Computed values

BiAlO3 [Cm, monoclinic]
functional: r2SCAN meta-GGA
Γ-point frequency of the computational cell's topmost phonon branch: 763.3 1/cm